Simulation summary

CaRhO6I (P312) by LDA => mean electron effective mass 0.95 m_e
MgCd2HgSe4 (magnesium cadmium mercury selenide) (I-42m) by HLE17 => mean electron effective mass 0.16 m_e
CdSbO2I (P2_1/m) by AM05+U => mean electron effective mass 0.47 m_e
ScCuSnS3 (Ama2) by r²SCAN => mean electron effective mass 0.55 m_e
HgAsAlSeTe3 (P1) by PBEsol (remark: doubtful) => mean electron effective mass 0.47 m_e
Mg5S3Se2 (I-4m2) by r²SCAN+D3(BJ) => mean electron effective mass 0.25 m_e
K2ScTlI6 (potassium scandium thallium iodide) (R3) by MVS => mean electron effective mass 1.59 m_e
RbScPH (P63mc) by r²SCAN+D3(BJ) => mean electron effective mass 1.62 m_e
KTlInNbTe4 (I222) by PBEsol => mean electron effective mass 0.77 m_e
Al2Ga2As3Sb (Amm2) by HSE06 => mean electron effective mass 0.12 m_e
Mg3HgZn4Te8 (P3m1) by PBEsol => mean electron effective mass 0.08 m_e
Ba2Mg2SeS3 (Pmm2) by PBEsol => mean electron effective mass 0.48 m_e
LuTaO4 (lutetium tantalum oxide) (Cmc2_1) by HSE06 => mean electron effective mass 1.57 m_e
CaAgBiO4 (calcium silver bismuth oxide) (I-4) by AM05 => mean electron effective mass 0.45 m_e
Al6PAs4Sb (Pmm2) by r²SCAN => mean electron effective mass 0.34 m_e
HgZn3SeTe3 (P3m1) by r²SCAN (remark: doubtful: the gap is so narrow that the bands may be inverted) => mean electron effective mass 0.07 m_e
Tc2As3P5 (P1) by HSE06 => mean electron effective mass 0.52 m_e
Ca4TaNbN6 (C2) by HSE06 => mean electron effective mass 0.41 m_e
LaHf2NbO8 (I-4) by PBEsol (remark: doubtful) => mean electron effective mass 1.83 m_e
Rb2PoCl6 (Fm-3m) by PBEsol => mean electron effective mass 0.56 m_e
N2IBrCl2 (P-1) by rVV10 => mean electron effective mass 1.20 m_e
Be2CuGaTe4 (I-42m) by r²SCAN => mean electron effective mass 0.34 m_e
CsRbNaIrCl6 (F-43m) by mBJ => mean electron effective mass 1.05 m_e
BaSe3 (barium selenide) (Pc) by PBEsol => mean electron effective mass 0.16 m_e